crystal  space group  system  theory  remark  result
wurtzite GaN  P63mc  Ga on N's site, charge -2, atom: N with 4 Ga at 1.90 to 1.99 Å, 3.3 Å from the defect  r2SCAN  -  ground-state Bader charge of N -1.61 e; Bader charge difference Δq of N (defective minus pristine crystal) 0.00 e
monoclinic (P21/c) Hf0.5Zr0.5O2 with Ca on 9.38% of the cation sites and compensating vacancies on 4.69% of the O sites  -  stress-free, one quasi-random Zr15Hf14Ca3O61 cell  LDA  -  mean static relative permittivity at constant strain 17.7; minimum principal value of the static relative permittivity tensor at fixed strain 15.5; ε2^S (static, ε1^S ≤ ε2^S ≤ ε3^S, principal values) 18.1; highest principal static k value at fixed strain 19.3
P-O bond-breaking step in PSG wet etching by aqueous HF2⁻ (cluster model PO(OH)2-OPO(OH)2)  -  plus 3 explicit H2O, etchant conc. 1 M, proceeding associatively  r²SCAN-D4/SMD//B3LYP-D4  this method missed its lab check  Gibbs energy change ΔG for forming the prereaction complex from the separated reactants at 25 °C -67.9 kJ mol⁻¹; relative Gibbs energy of TS1 (P-F bond forming and H transfer, 25 °C, separated reactants taken as zero) 23.7 kJ mol⁻¹; Gibbs energy change from the separated reactants to the first intermediate (adduct) at 25 °C 1.3 kJ mol⁻¹; second-intermediate free energy referenced to the free reactants (adduct, 25 °C) -21.1 kJ mol⁻¹; Gibbs free energy of the third transition state (P–O cleavage with 3 H transfers) relative to the separated reactants at 25 °C -11.6 kJ mol⁻¹; product-complex free energy at 25 °C, referenced to the free reactants -90.0 kJ mol⁻¹
CF3COOH adsorbed on a bare CoSi2(111) slab with a Si-Co-Si surface trilayer  -  adsorbed without dissociation, 0.91/nm²  r²SCAN+rVV10  not checked against measurements; distant slab atoms move, so it may depend on the cell's size; at best metastable, as a reacted form is lower in r2SCAN+rVV10  adsorption energy, negative when adsorption is favourable -1.20 eV
NbSi2 (niobium disilicide)  No. 180  at stoichiometry  r²SCAN + transition-state theory with r²SCAN vibrations  this method missed its lab check on diffusion in compounds; a lower path may exist  diffusion activation energy Q of Si in the c direction at 300 °C (net atomic transport, not tracer) 3.27 eV; lg D of Si parallel to c at 100 °C, mass-transport diffusivity rather than tracer diffusivity, D in cm² s⁻¹ -45.2; lg D of Si parallel to c at 300 °C, mass-transport diffusivity rather than tracer diffusivity, D in cm² s⁻¹ -29.8; lg D of Si parallel to c at 400 °C, mass-transport diffusivity rather than tracer diffusivity, D in cm² s⁻¹ -25.5; c-axis diffusion prefactor D0 for net mass transport of Si (non-tracer) 0.09 cm²/s; activation volume for net-transport (non-tracer) diffusion of Si along the c axis 1.00 atomic volumes
O-vacancy defect near the interface of an amorphous Al2O3 film on amorphous SiO2  -  a-Al2O3 side, 1.2 Å from interface 2, site with 2 Al nearest neighbors  TASK  one site in one model; includes a wider rearrangement of the stack; not converged with the cell's size; a lower structure may be missing; the same calculation in HSE06 missed its lab check  +2/0 CTL referenced to the VBM of amorphous Al2O3 2.09 eV
the gas-phase dissociative ionization e⁻ + Si(OSiH3) → Si⁺ + SiH3O + 2 e⁻  -  -  CCSD(T)//ωB97X-D3(BJ)  not checked against measurements  reaction threshold energy from thermochemistry at 0 K 13.34 eV
surface step N2H4* + I* → NH2NH* + HI* on the N/Ti-terminated (100) face of TiN  -  -  rev-vdW-DF2  -  transition-state N–H bond length for the bond being broken 3.22 Å; d(H–I) at the transition state for the incipient bond 1.65 Å; magnitude of the TS imaginary frequency with the slab atoms held fixed 82 1/cm; Bader charge on the adsorbate in the transition state (net) -0.59 e; ZPVE correction to the forward barrier height -0.23 eV
gas-phase ion-pair formation e⁻ + MgCl(OEt) → Mg(OEt)⁺ + Cl⁻ + e⁻  -  -  CCSD(T)//ωB97X-D3(BJ)  not checked against measurements  reaction threshold energy from thermochemistry at 0 K 8.56 eV
(10-14) CoCl2 with one additional CoCl2 unit  -  reaction Co* + 2 Cl* + CO(g) → CoCl2(CO)(g) at the added Co atom (originally bonded to 4 Cl), 1.49 nm² slab cell  HSE06-D3(BJ)//r²SCAN+rVV10  not checked against measurements; another spin state is close in energy  ΔE_rxn per atom removed (overall reaction) 1.35 eV
pair of neutral F and K atoms in vacuum  -  lowest electronic state found, unrestricted calculation  scalar-relativistic LDA  unlike r2SCAN's  number of unpaired electrons (nα − nβ) at r = 0.125 Å 2; number of unpaired electrons (nα − nβ) at r = 0.15 Å 2; number of unpaired electrons (nα − nβ) at r = 0.2 Å 2; number of unpaired electrons (nα − nβ) at r = 0.25 Å 2; number of unpaired electrons (nα − nβ) at r = 0.3 Å 2; number of unpaired electrons (nα − nβ) at r = 0.35 Å 2
oxygen vacancy with incorporated nitrogen near the interface between amorphous HfO2 and the amorphous In3GaZn2O8 beneath it  -  2.9 Å deep in a-In3GaZn2O8, measured from interface 1  HISS  one site in one model; includes a wider rearrangement of the stack; a lower structure may be missing; not checked against measurements  defect passivation energy, N2 molecule reference, mid-gap Fermi level of amorphous In3GaZn2O8 (negative = energy released) 3.07 eV; reaction energy of passivation by NH3 with release of 3/2 H2, Fermi level at midgap of amorphous In3GaZn2O8 (negative = exothermic) 4.29 eV